DFT results

Ni2AuGa2 (P4/mbm) / r2SCAN / absorptive part of the interband relative permittivity at 3 eV 13 / absorptive part of the interband relative permittivity at 5 eV 11
Ti4NbRu3 (Pmmm) / r2SCAN / NN Ti–Ru separation 2.61 angstrom / NN Ti–Nb separation 2.69 angstrom
CuMg2TeO6 (P1) / r2SCAN / distance to the convex hull 46 meV per atom / cohesive energy per atom 4.47 eV per atom / ρ_calc 5.21 g/cm3 / heat of formation with spin-orbit effects included -1.802 eV per atom
La10Ge3Se7 (C2/m) / r²SCAN+rVV10 / La 5d electron count per atom (filled states) 2.0 / La 4f electron count per atom (filled states) 0.2 / DOS-weighted average of E − E_F over occupied La 4f states -2.18 eV / Ge 4s electron count per atom (filled states) 1.3 / DOS-weighted average of E − E_F over occupied Ge 4s states -7.75 eV / Ge 4p electron count per atom (filled states) 3.0